Crystal, System, Theory, Remark, d(O–Si) [Å], O–Si bond length to the adsorbate [Å]
a-SiO₂ with OH coverage of 4.1 nm⁻², "surface O atom (bonded to Si, and to Si of the adsorbate; 0.4 Å below the adsorbate-free surface's top heavy atom) beside the adsorbed product of the step O-H* + SiH2I2 → O-SiH2I* + HI, surface coverage 0.69 nm⁻²", r2SCAN+rVV10, "one small patch, and a learned potential made the glass; the surface is metastable, as it has a lower form; the product may have lower forms", 1.61, 1.62